Simulation summary

formula, symmetry, case, method, remark, a_iso(²⁷Al) [MHz], b(²⁷Al) = (A_∥ − A_iso)/2 [MHz]
wurtzite aluminum nitride, P6_3mc, "Mg_Al-Zn_Al, charge 0, spin 1, about Cs symmetry, nucleus: Al with 4 N at 1.88 to 1.93 Å, 4.94 Å from the atom with the most spin", r2SCAN on HSE06 geometries, the isotropic part lacks core polarization, -8.86, 0.55
alpha-aluminum oxide, R-3c, "Ca_Al-Si_Al, charge -1, spin 1/2, about C1 symmetry, nucleus: Al with 6 O at 1.83 to 2.02 Å, 3.43 Å from the atom with the most spin", r2SCAN on HSE06 geometries, this charge is never the stable one; the isotropic part lacks core polarization, 30.3, 1.50